Simulation summary

orthorhombic Ag2CuIr3Sc6 (space group #71) by DFT-PBEsol → calculated Eg 0.00 eV
Zr4InGa (space group I422) by HISS → calculated Eg 0.00 eV
monoclinic SnHfSe4 (space group #10), on the lattice of HfTiSe4 by HSE06+D3(BJ) (remark: doubtful) → calculated Eg 0.31 eV
rhombohedral HfSeH2 (space group #160) by GLLB-SC → calculated Eg 1.36 eV
trigonal ordered Si0.5Ge0.5 (space group #156), at 1.5 GPa by B3LYP → calculated Eg 1.67 eV; vs measured: Si0.5Ge0.5 (alloy, amorphous): optical gap = 1.45 eV (film, hydrogenated a-Si,Ge:H, about 50 at.% Ge, glow discharge, Tauc plot)
orthorhombic NbTa2HfC4 (space group #47) by DFT-HSE06 → calculated Eg 0.00 eV
tetragonal NiLa2P2 (space group #139), +3% biaxial strain in the (100) plane by PBEsol+DMFT → calculated Eg 0.00 eV
trigonal ZrTi3C2As2 (space group #156) by HSEsol+SOC → calculated Eg 0.00 eV
K4AgCl5 (space group R-3m) by PBEsol+D3 → calculated Eg 2.97 eV
half-Heusler YNiBi (space group F-43m), at 2 GPa by WC → calculated Eg 0.21 eV
V5Pd (space group Cmmm), at 4.5 GPa by PBEsol+DMFT → calculated Eg 0.00 eV
monoclinic SnAu2BaTe2Se2 (space group #5) by DFT-r2SCAN → calculated Eg 0.74 eV
tetragonal AuLaBa2 (space group #123) by DFT-HSE06 → calculated Eg 0.00 eV
monoclinic Si6CSn2Ge3 (space group #5), +1.6% biaxial strain in the (001) plane by HISS → calculated Eg 0.74 eV
CaLaPdZn2 (space group Imm2) by HSEsol → calculated Eg 0.00 eV
SnPbSeTe (space group Pmn21) by optB86b-vdW → calculated Eg 0.60 eV